Computed values

formula & space group & system & functional & remark & surface energy σ [J m-2] \\
\hline
AuCaBa$_2$ & #160 & (11$\bar{2}$0)-oriented surface, 8.9 Å thin film & r2SCAN & - & 0.4 \\
Mo$_4$C$_3$ & #160 & (11$\bar{2}$0)-oriented surface, 7.5 Å thin film & N12 & doubtful: it includes the strain energy of another functional's geometry & 2.9 \\